Calculated properties

a-SiO2 (4.1 OH/nm²), reaction O-[C3H9Si]* + Ni(dmap)2 → O-Ni(dmap)* + [C3H9Si]dmap (Ni(dmap)2 = bis(1-dimethylamino-2-propoxo)nickel) at a full inhibitor layer of (dimethylamino)trimethylsilane (bound by SiMe3(NMe2) + H* → SiC3H9* + C2H7N; 2.8 per nm²), less one molecule per cell,, 10 Pa gas pressure, 1.45 nm² cell by transition-state theory on rev-vdW-DF2//r2SCAN+rVV10 (remark: not checked against measurements; one patch of a glass that a learned potential made; the slab has a lower form; with estimated vibrations) => log10 k_fwd (k_fwd in s⁻¹, adsorbed reactant) at 250 °C -18.0
a-HfO2 (6.7 OH/nm²), reaction O-H* + HfCp(OMe)3 → O-Hf(C5H5)(OMe)2* + MeOH (HfCp(OMe)3 = (cyclopentadienyl)trimethoxohafnium) at a full inhibitor layer of aniline (bound by aniline + OH* → C6H6N* + H2O; 4.2 per nm²), less one molecule per cell,, 10 Pa gas pressure, 1.19 nm² cell by transition-state theory on optB88-vdW//r2SCAN+rVV10 (remark: not checked against measurements; from a constrained structure, not a true saddle; one patch of a glass that a learned potential made; the top may be a constrained point on the way into the layer; with estimated vibrations) => log10 k_fwd (k_fwd in s⁻¹, adsorbed reactant) at 250 °C 2.4, log10 of the rate constant of the reverse reaction in s⁻¹ at 250 °C 6.0, log10 γ (γ = reaction probability per collision) at 250 °C -5.3
bare W(110) slab, reaction Mo(NtBu)2(NMe2)2 → Mo(NtBu)(NMe2)2* + NtBu* (Mo(NtBu)2(NMe2)2 = bis(tert-butylimido)bis(dimethylamido)molybdenum) at a full inhibitor layer of aniline (bound by aniline → C6H6N* + ½ H2; 2.7 per nm²), 10 Pa gas pressure, 1.48 nm² cell by transition-state theory on rev-vdW-DF2//r2SCAN+rVV10 (remark: not checked against measurements; from a constrained structure, not a true saddle; with estimated vibrations) => log10 k_fwd (k_fwd in s⁻¹, adsorbed reactant) at 250 °C -39.2
bare Ru(0001) slab, reaction Hf(NMe2)4 → Hf(NMe2)3* + NMe2* (Hf(NMe2)4 = tetrakis(dimethylamido)hafnium) at a full inhibitor layer of butyltrihydroxysilane (bound by Si(nBu)(OH)3 → SiC4H11O3* + ½ H2; 5.1 per nm²), less one molecule per cell,, 10 Pa gas pressure, 1.57 nm² cell by transition-state theory on optB88-vdW//r2SCAN+rVV10 (remark: not checked against measurements; from a constrained structure, not a true saddle; the reference layer relaxed to a lower form; with estimated vibrations) => log10 k_fwd (k_fwd in s⁻¹, adsorbed reactant) at 250 °C -31.6
pristine TiN(100), reaction [C4H9S]* + GaMe3 → Me* + [C4H9S]GaMe2 (GaMe3 = trimethylgallium) at a full inhibitor layer of butanethiol (bound by BuSH → C4H9S* + ½ H2; 5.6 per nm²), 10 Pa gas pressure, 1.78 nm² cell by transition-state theory on optB88-vdW//r2SCAN+rVV10 (remark: not checked against measurements; from a constrained structure, not a true saddle; its electronic state is in doubt; the products lie above the transition state; the reference layer relaxed to a lower form; the top may be a constrained point on the way into the layer; with estimated vibrations) => log10 k_fwd (k_fwd in s⁻¹, adsorbed reactant) at 250 °C -8.3
bare Cu(111) slab, reaction [C5H7O2]* + Ru(chd)(CO)3 → [C5H7O2]Ru(chd)(CO)2* + CO (Ru(chd)(CO)3 = tricarbonyl(1,3-cyclohexadiene)ruthenium) at a full inhibitor layer of acetylacetone (enol) (bound by Hacac → C5H7O2* + ½ H2; 2.7 per nm²), less one molecule per cell,, 10 Pa gas pressure, 1.48 nm² cell by transition-state theory on rev-vdW-DF2//r2SCAN+rVV10 (remark: not checked against measurements; from a constrained structure, not a true saddle; with estimated vibrations) => log10 k_fwd (k_fwd in s⁻¹, adsorbed reactant) at 250 °C 2.8